Computed values

Crystal; Space group; Case; Functional; Remark; Result
amorphous InGaZnO4 (cooled at 270 K/ps); -; "In atom (bonded to 5 O; 3.45 Å from the defect) at interstitial H (charge -1; as H on metal; nearest metals Zn at 1.6 Å, Ga at 2.4 Å, Ga at 2.6 Å, Zn at 3.3 Å and Zn at 3.4 Å)"; LAK on r2SCAN geometries; "such values missed their lab check, which had only other elements; a learned potential made the glass; usually not the lowest form at this charge; includes a lasting rearrangement of the glass"; ¹¹⁵In NMR quadrupolar coupling parameter C_Q 334 MHz
monoclinic HfO2(001)/amorphous SiO2 stack; -; "O atom (bonded to 1 Si at 1.66 Å and 2 Hf at 2.18 to 2.26 Å; 2.1 Å from the defect's centre; 0.1 Å into the amorphous SiO2 from the interface) at an O vacancy (charge +2; 0.5 Å into the monoclinic HfO2 from the interface) in a stack"; HSE06 ΔSCF; "atoms' shifts narrowly missed their lab check; one small model of the interface; atoms move off their sites"; O 1s chemical shift relative to the same atom in the absence of the defect 1.00 eV
CH3CHCHC adsorbed on Mo(110); -; -; rev-vdW-DF2; -; "nearest surface Mo distance from adsorbate C 2.07 angstrom; nearest surface Mo distance from adsorbate H 2.04 angstrom; largest C-C bond length inside the adsorbate 1.51 angstrom; r_max(C–H), adsorbate-internal bonds 1.15 angstrom"
HCN* → CH* + N* on Ru(0001) at a CH precoverage of 9.8 nm⁻²; -; surface cell area 1.02 nm²; RPBE//rev-vdW-DF2; not checked against measurements; reaction energy with each species adsorbed separately -0.58 eV
wurtzite AlN with Ca on 16.7% of the cation sites and Hf on 16.7% of the cation sites; -; (0001) film at +1% biaxial strain, one quasi-random Al32Ca8Hf8N48 cell; PBEsol; not checked against measurements; c-axis longitudinal speed of sound under open-circuit conditions 6.93 km s⁻¹
amorphous Al2O3 with 7.2 OH per nm²; -; "reaction [C2H5O]* + MoF6 → F* + [C2H5O]MoF5 at a full inhibitor layer of ethanol (bound by EtOH + OH* → C2H5O* + H2O; 5.4 per nm²), less one molecule per cell,, 1.11 nm² cell, gas at 10 Pa"; transition-state theory on HSE06-D3(BJ)//r2SCAN+rVV10; "not checked against measurements; from a constrained structure, not a true saddle; one patch of a glass that a learned potential made; the slab has a lower form; with estimated vibrations"; "base-10 logarithm of the per-site net rate in s⁻¹ at 250 °C, assuming no competing reactions 0.3; base-10 logarithm of the per-site net rate in s⁻¹ at 400 °C, assuming no competing reactions 0.0; base-10 logarithm of the per-site net rate in s⁻¹ at 550 °C, assuming no competing reactions -0.2"
atomic Si adsorbed on Ni/Si-terminated NiSi(111) precovered with 2.6 Si per nm²; -; surface cell area 1.54 nm²; rev-vdW-DF2; "this method missed its lab check on clean surfaces; the clean surface's cell may differ in width"; shift in adsorption energy vs. the clean surface (positive if weaker) 0.84 eV
Nb-doped polar orthorhombic (Pca2_1) ZrO2 with Nb on 12.5% of the cation sites and compensating vacancies on 3.12% of the cation sites; -; fully relaxed, one Zr27Nb4O64 special quasirandom structure (SQS), single-domain, x_1 along the long axis and x_3 along P, with P referenced to fluorite; r2SCAN; not checked against measurements; "C11 269 GPa; C22 335 GPa; C33 338 GPa; C23 103 GPa; C13 67 GPa; C12 92 GPa"
model native oxide of W: a-WO3, 4.1 OH nm⁻²; -; "reaction O-H* + Hf(NMe2)4 → O-Hf(NMe2)3* + HNMe2 (Hf(NMe2)4 = tetrakis(dimethylamido)hafnium) at a full inhibitor layer of trimethoxy(propyl)silane (bound by Si(nPr)(OMe)3 + H* → SiC5H13O2* + CH4O; 2.0 per nm²), 1.46 nm² supercell, gas pressure 10 Pa"; transition-state theory on r2SCAN+rVV10; "not checked against measurements; from a constrained structure, not a true saddle; one patch of a glass that a learned potential made; with estimated vibrations"; base-10 logarithm of the reactive sticking coefficient, 250 °C -13.9
ZB AlN containing 33.3% calcium and 16.7% tantalum (cation basis); -; zero pressure, one Al24Ca16Ta8N48 SQS; r2SCAN+rVV10; not checked against measurements; energy difference from the wurtzite phase, E − E_wurtzite 70.7 meV per formula unit
wurtzite AlN co-doped with Mg (16.7% of cation sites) and V (8.33% of cation sites); -; zero pressure, one Al36Mg8V4N48 SQS; r2SCAN+rVV10; this method missed its lab check; electromechanical coupling factor kt² 8.3 %
Si22C22O33H66 supercell representing low-k OSG (SiCOH) with one terminal methyl per Si; -; reaction Si-CH3 + H2O → Si-OH + CH4 of one molecule with one Si-CH3 bond, mean from a sample of 3 typical bonds; PBE0-D3(BJ) on r2SCAN+rVV10 geometries; "the same calculation in r2SCAN+rVV10 missed its lab check on reaction energies; the glass is a bond-switching model"; reaction energy E_rxn (w.r.t. the isolated molecule and bare glass, by-product outgassed, negative if downhill) -1.09 eV
Al(N(CH3)2) adsorbed on Al/Ir-terminated IrAl(110); -; -; rev-vdW-DF2; -; "net Bader charge of the adsorbate 1.23 e; adsorption-induced work function change at a coverage of one adsorbate per 1.02 nm² -0.53 eV; highest unscaled harmonic adsorbate frequency ω_max 2986 cm⁻¹"
isolated neutral Cl–I diatomic system; -; lowest-energy electronic solution found, vs. two non-interacting atoms; scalar-relativistic CCSD(T); not checked against measurements; "interaction energy ΔE_int at 0.9 Å 243.3 eV; interaction energy ΔE_int at 1 Å 164.9 eV; interaction energy ΔE_int at 1.1 Å 112.6 eV; interaction energy ΔE_int at 1.2 Å 75.96 eV; interaction energy ΔE_int at 1.3 Å 50.13 eV; interaction energy ΔE_int at 1.4 Å 32.20 eV"
tetragonal Al2Cu; I4/mcm; Al_Cu-V_Cu pair; r2SCAN; not checked against measurements; association energy for Cu vacancy and Al on Cu's site (energy cost of separating the pair) 0.06 eV
amorphous TiO2 with 4.1 OH per nm²; -; "reaction O-H* + Ru(EtCp)2 → O-Ru(EtCp)* + EtCpH (Ru(EtCp)2 = bis(ethylcyclopentadienyl)ruthenium) at a full inhibitor layer of ethanol (bound by EtOH + OH* → C2H5O* + H2O; 4.1 per nm²), less one molecule per cell,, 1.46 nm² cell, gas at 10 Pa"; transition-state theory on r2SCAN+rVV10; "not checked against measurements; an unconfirmed saddle; one patch of a glass that a learned potential made; the separated products may be too high; with estimated vibrations"; "base-10 logarithm of the per-site net rate in s⁻¹ at 150 °C, assuming no competing reactions -21.3; base-10 logarithm of the per-site net rate in s⁻¹ at 250 °C, assuming no competing reactions -16.9; base-10 logarithm of the per-site net rate in s⁻¹ at 350 °C, assuming no competing reactions -14.2"